When GeSi3 (P3m1, #156) (+2.4% biaxial strain in the (0001) plane, other dimensions held) is calculated with GFN1-xTB (tight binding), the hole mass (harmonic mean over directions) is 0.295 m_e, the energy relative to the unstrained cell is 14.51 meV/atom and the mean in-plane stress, positive in tension is 3.979 GPa.